Computed values

ωB97M-V//ωB97X-D3(BJ) run on the gas-phase dissociation YCl2(OEt) → YCl2 + OEt (remark: not checked against measurements; a structure keeps a stray imaginary mode) finished: BDE(0 K) = 5.04 eV
B2GP-PLYP-D3(BJ)//ωB97X-D3(BJ) run on AlCl₂ + CF₃ dissociation channel of the isolated Al(CF₃)Cl₂ molecule (remark: not checked against measurements) finished: BDE(0 K) = 3.19 eV
PBE0-D3(BJ)//ωB97X-D3(BJ) run on the gas-phase dissociation Ge(OMe)2 → Ge(OMe) + OCH3 (remark: not checked against measurements) finished: BDE(0 K) = 3.76 eV
B2GP-PLYP-D3(BJ)//ωB97X-D3(BJ) run on I atom loss from gaseous HfOI₂ to form HfOI (remark: not checked against measurements) finished: BDE(0 K) = 3.66 eV
CCSD(T)//ωB97X-D3(BJ) run on Ti(NH₂) → Ti + NH₂ (gas phase) (remark: not checked against measurements; a ground state's spin is unsure) finished: BDE(0 K) = 3.26 eV
r²SCAN-D4//ωB97X-D3(BJ) run on gas-phase dissociation ZnMe(vinyl) → Zn(vinyl) + CH3 (remark: not checked against measurements) finished: BDE(0 K) = 2.97 eV
CCSD(T)//ωB97X-D3(BJ) run on gas-phase dissociation ZnCl(NEtMe) → ZnCl + NEtMe (remark: not checked against measurements) finished: BDE(0 K) = 3.17 eV
CCSD(T)//ωB97X-D3(BJ) run on gas-phase dissociation AsH(vinyl) → As(vinyl) + H (remark: not checked against measurements) finished: BDE(0 K) = 2.89 eV